Simulation summary

Task: estimate the r2SCAN+rVV10 result for NbSi [#62].
Answer: volume 15 Å³/atom